Calculations on the elementary step MoOCl4* + * → MoCl4* + O* on Mo(110) with rev-vdW-DF2 (remark: the saddle has no imaginary mode on a rigid slab; it probably has a faster way to split; further bonds break past the saddle) yield a Mo-O bond length in the transition state (breaking bond) of 2.56 Å, a transition-state net Bader charge of the adsorbate of -2.34 e and a ZPE correction to E_a,fwd of -0.01 eV. With PBE0-D3(BJ)/SMD//B3LYP-D4, we obtain for the aqueous reaction H3PO4 + Sc(OH)2(OSc(OH)2(H2O))(H2O) → Sc(OH)2(OP(O)(OH)2)(H2O) + Sc(OH)3(H2O) (undissociated solutes at 1 mol L⁻¹ in pure water, no explicit solvent molecules) (remark: checked against only a few measurements) a reaction free energy at 25 °C of -20.9 kJ mol⁻¹. With DFT-PBEsol, we obtain for Li_C in 4H-SiC (space group P6_3mc, hexagonal) (polytype 4H, site C(k), defect charge +3, Li off-site after relaxation, similar to interstitial + adjacent vacancy) (remark: from a small supercell, whose images affect the defect strongly) a d(Li–C) for the nearest C atom among the neighbours of Li and of its original site of 1.93 Å, a longitudinal spring constant between lithium and its nearest carbon atom among the neighbors of its relaxed and initial positions of 4.8 eV/Å², a d(Li–C) for the 2nd–3rd closest C neighboring Li or its starting site of 1.95 Å, a k_stretch(Li–C) for the 2nd–3rd nearest C neighbouring Li or its starting site of 4.2 eV/Å², a d(Li–Si) for the 2 closest Si neighboring Li or its starting site of 2.30 Å and a longitudinal force constant between Li and each of the 2 nearest Si atoms neighboring it or its starting site of 4.7 eV/Å². Calculations on a Ga atom (bonded to 4 O at 1.83 to 1.89 Å) in a-InGaZnO4 cooled at a rate of 270 × 10¹² K/s (non-defective cell, melt-quench realization 1) with LAK on r2SCAN geometries (remark: such values missed their lab check; a learned potential made the glass; the sign means little, as η is near 1) yield a ⁷¹Ga NMR quadrupolar coupling parameter C_Q of 12.9 MHz. With DD-r2SCAN, we obtain for N_O in cubic Sc2O3 (space group Ia-3, cubic) (most stable geometry for each charge state) (remark: the supercell may bias an open shell's anisotropy; not checked against measurements) a lowest principal elastic dipole moment at charge 0 (positive sign: defect expands the lattice) of 1.2 eV, a second-largest principal component of the elastic dipole tensor for charge state 0 (positive if the defect expands the lattice) of 2.4 eV and a largest eigenvalue of the defect force-dipole tensor at charge 0 (positive when the defect expands the lattice) of 5.0 eV. With HSE06-D3(BJ)//r2SCAN+rVV10, we obtain for the reaction GeH4(g) → GeH3* + H* (dissociative adsorption; GeH3 goes to the Si adatom and H to the Si rest atom) at an adatom and the nearest rest atom (bare Si and bare Si) on clean (111) surface of silicon in its 2×2 adatom reconstruction (1.54 nm² surface cell) (remark: r2SCAN+rVV10 missed its lab check on barriers) an E_a from the adsorbed state of 0.89 eV, an apparent activation energy (TS relative to the separated reactants) of 0.50 eV, a reverse barrier height E_b,rev of 2.61 eV and an overall barrier height, largest energy difference between any state and a later, higher one of 0.89 eV. With r2SCAN+rVV10, we obtain for the reaction Si-O + H2O → Si-OH + H-O of one molecule with one Si-O bond in fluorinated silica glass (SiOF) at 7 at.% F (simulated as Si36F8O68) (representative scissile bond of 1.63 Å, attacked Si center 4-fold coordinated by O, departing O 2-fold by Si with a bond angle of 130°) (remark: this method missed its lab check on reaction energies; the glass is a bond-switching model) a reaction free energy ΔG (T = 25 °C, p = 1 bar for each gas) of 0.81 eV, a reaction free energy ΔG (T = 400 °C, p = 1 bar for each gas) of 1.43 eV and a reaction free energy ΔG (T = 900 °C, p = 1 bar for each gas) of 2.21 eV. Calculations on pristine InP(110) after adsorption of 8.2 HF/nm² (1.47 nm² surface cell) with r2SCAN+rVV10 (remark: a rebuilt layer, which a real surface needn't reach) yield a Q_Bader (mean, before modification) of surface P that ends up bonded to 2 added H of -0.82 e, a post-modification mean Bader charge of surface P bound to 2 added H of 0.77 e, an initial mean bond distance to back-bonded In neighbours, intact bonds, for surface P that takes up 2 added H of 2.509 Å and a mean P–In back-bond length after modification, intact back bonds of surface P bonded to 2 added H of 2.544 Å. With RPBE + transition-state theory with r2SCAN vibrations, we obtain for aluminum-on-rhenium-site plus rhenium monovacancy pair in tetragonal Re2Al (space group I4/mmm, tetragonal) (remark: the same calculation in r2SCAN missed its lab check on diffusion in compounds; a lower path may exist) a log₁₀ of the defect's own diffusivity parallel to c (cm²/s, not multiplied by defect concentration) at 300 °C of -36.3. Calculations on the first transition state in the aqueous cleavage of the Si-N bond of Si(OH)3-NH2 (a cluster model of silicon nitride) by HF with HCl (3 further explicit waters, etchant at 1 mol/L, its parts already together, associative path; at this point: Si-F forms and H transfer) with B3LYP-D4/C-PCM yield a Si–N(leaving group) distance of 1.866 Å, an imaginary frequency (absolute value) of 211 cm⁻¹, a Si-F distance (forming bond) of 2.351 Å and an angle between the forming bond and the leaving-group bond of 172 degrees. Calculations on the reaction Si-O + H2O → Si-OH + H-O of one molecule with one Si-O bond in amorphous-phase Hf2Si2O5N2 (3 typical bonds, averaged) with r2SCAN+rVV10 (remark: barely checked against measurements; a learned potential made the glass; probably about 0.2 eV too low, to judge by coupled cluster on molecules; the search is unsure in glasses with a metal; at some sites the attacked bond doesn't fully break; a higher saddle may lie on the way; includes the molecule's move from another atom, where it may react more easily; at some sites a higher saddle may lie on the way) yield an activation barrier ΔE‡ referenced to the molecule's most stable precursor state at the bond of 2.09 eV. Calculations on orthorhombic HfGa (space group Pbcm, orthorhombic) (crystal structure from r²SCAN, lattice constants ordered c < b < a) with DFT-r2SCAN yield an areal ballistic conductance for transport normal to the (001) plane of 0.342 ×10¹⁵ S/m², an areal ballistic conductance for transport normal to the (100) plane of 0.114 ×10¹⁵ S/m², an areal ballistic conductance for transport normal to the (010) plane of 0.247 ×10¹⁵ S/m², an areal ballistic conductance for transport normal to the (110) plane of 0.207 ×10¹⁵ S/m², an areal ballistic conductance for transport normal to the (101) plane of 0.308 ×10¹⁵ S/m² and an areal ballistic conductance for transport normal to the (011) plane of 0.319 ×10¹⁵ S/m². Calculations on a random distribution of interstitial oxygen in tetragonal MoSi2 (space group I4/mmm, tetragonal) (N_defects/N_sites = 12.2/100) with r2SCAN on PBEsol geometries (remark: a cell changed shape, which a film might not allow; not fully relaxed) yield an estimated relative weight of Mo states in the Fermi-level PDOS of 83 %, an estimated relative weight of Si states in the Fermi-level PDOS of 13 % and an estimated relative weight of O states in the Fermi-level PDOS of 4 %. With transition-state theory on optB88-vdW//r2SCAN+rVV10 (no better than guessing on published processes), we obtain for the initial uptake of TaCl5 after the inhibitor aniline (100 Pa; a full layer wherever it stays) on bare W(110) vs. amorphous Si3N4, NH2 and NH densities 4.3 and 4.3 nm⁻² (precursor partial pressure 10 Pa) (remark: r2SCAN+rVV10 missed its lab check on sticking probabilities; first steps on ideal surfaces, not a film's selectivity; one patch of a glass that a learned potential made; the slab has a lower form; this approach missed its lab check on selectivity; uptake on W(110) may be too high) a log10[uptake rate on W(110) / uptake rate on Si3N4] at 250 °C of 0.0, a log10[uptake rate on W(110) / uptake rate on Si3N4] at 400 °C of 0.0 and a log10[uptake rate on W(110) / uptake rate on Si3N4] at 550 °C of 0.1. Calculations on MoO2Cl2 adsorbed on a full inhibitor layer of (dimethylamino)trimethylsilane (bound by SiMe3(NMe2) → SiC3H9* + C2H6N*; 0.8 per nm²) on clean a-HfO2 surface (1.19 nm² supercell) with transition-state theory on r2SCAN+rVV10 (remark: not checked against measurements; one patch of a glass that a learned potential made; with estimated vibrations) yield a molecular desorption activation energy from the local Arrhenius slope at 400 °C of 1.47 eV, a log10 of the pre-exponential for desorption of the adsorbed molecule without reaction, in s⁻¹, at 400 °C of 17.0, a lg(k_des/s⁻¹), molecular desorption, T = 250 °C of 2.8, a lg(k_des/s⁻¹), molecular desorption, T = 400 °C of 6.0 and a lg(k_des/s⁻¹), molecular desorption, T = 550 °C of 8.0. Calculations on 1-hexene adsorbed on pristine Ru(0001) (1.01 nm² supercell) with transition-state theory on r2SCAN+rVV10 yield a molecular desorption activation energy from the local Arrhenius slope at 250 °C of 2.22 eV, a log10 of the pre-exponential for desorption of the adsorbed molecule without reaction, in s⁻¹, at 250 °C of 19.3, a lg(k_des/s⁻¹), molecular desorption, T = 150 °C of -7.1, a lg(k_des/s⁻¹), molecular desorption, T = 250 °C of -2.0, a lg(k_des/s⁻¹), molecular desorption, T = 350 °C of 1.4 and a lg(k_des/s⁻¹), molecular desorption, T = 450 °C of 3.8. Calculations on the second transition state in the aqueous cleavage of the Si-Si bond of Si(SiH3)F2-SiH3 (a cluster model of silicon) by water (helped by NH3) (3 further explicit waters, etchant at 1 mol/L, associative path; at this point: Si-Si breaks and H transfer) with B3LYP-D4/C-PCM yield a r(Si–Si_leaving) of 3.377 Å and an imaginary frequency (absolute value) of 103 cm⁻¹. Calculations on Al on Si's site next to interstitial Li in α-quartz SiO2 (space group P3221) (charge 0, C2 symmetry, local vibrational mode: the only one, mostly of atoms other than the defect's Al, in a phonon gap) with RPBE at r2SCAN's lattice (remark: its lab check passed, but had no case like this) yield a harmonic vibrational frequency of 983 cm⁻¹. With DFT (LDA), we obtain for wurtzite GaN with Mg on 2.08% of the cation sites and O on 2.08% of the anion sites (stress-free, one quasi-random Ga47MgN47O cell, single domain) (remark: not checked against measurements) an e33 piezoelectric coefficient of 0.84 C m⁻², an e31 piezoelectric coefficient of -0.47 C m⁻², an e15 piezoelectric coefficient of -0.33 C m⁻² and an effective piezoelectric stress coefficient e31,f of a clamped film of -0.68 C m⁻². Calculations on gaseous MoO2ClBr⁻ (doublet, anion of: bromochlorodioxomolybdenum) with ωB97X-D3(BJ) yield a center–ligand internuclear distance R(Mo–O) of 1.698 Å, a distance between Mo and Cl of 2.350 Å, a distance between Mo and Br of 2.498 Å, a θ_Br-Mo-Cl of 96 degrees, a smallest ∠(Br–Mo–O) of 110 degrees and a ∠(Br–Mo–O)_max of 111 degrees. With r2SCAN+rVV10, we obtain for wurtzite AlN with In replacing Al at the 180° domain wall on (11-20) (armchair inversion domain boundary, defect charge state 0, one defect per 107 Å² of wall area, wall kept planar as it moves) (remark: not checked against measurements) an energy barrier for the domain wall to step through the defect in the easier direction of 2.002 eV, a domain-wall step barrier through the defect, harder direction of 2.003 eV, a highest overall energy barrier for domain-wall motion past the defect in the easier direction of 2.259 eV, a maximum cumulative energy rise as the domain wall passes the defect, harder direction of 2.259 eV and a domain-wall motion barrier without the defect, for the same wall area of 2.042 eV. With r2SCAN-D4//ωB97X-D3(BJ), we obtain for the gas-phase DEA reaction e⁻ + AsF → As⁻ + F (remark: not checked against measurements) a 0 K thermochemical threshold energy of 3.44 eV. With harmonic transition-state theory on RPBE//rev-vdW-DF2, we obtain for the reaction chain-C6* → CCCCC* + C* on Ni-terminated δ-Ni2Si(100) (axes b < a < c) (chain-C6: a chain of bare carbon atoms) (remark: the barrier may be too low, as DFT didn't follow the whole path) a base-10 logarithm of the forward reaction rate constant in s⁻¹ at 200 °C of -5.7, a base-10 logarithm of the forward reaction rate constant in s⁻¹ at 300 °C of -2.5, a base-10 logarithm of the forward reaction rate constant in s⁻¹ at 400 °C of -0.2 and a log10(k_rev/s⁻¹) at 300 °C, per site at unit coverages of 7.3. With r2SCAN+rVV10 with PBEsol's Born charges and ε∞, we obtain for a SrTiO3–SrZrO3 perovskite superlattice with (111) orientation ((m, n) = (1, 1) cation planes, relaxed to stress σ = 0, SG P21/c, pc axes a ≤ b ≤ c, single domain, T = 0 K, const. strain) (remark: this method missed its lab check; omits the quantum motion that keeps real SrTiO3 non-polar) a lowest eigenvalue of ε(0) of 58.7, a median eigenvalue of the static permittivity tensor ε_s of 67.1 and a largest eigenvalue of the static dielectric tensor of 75.4.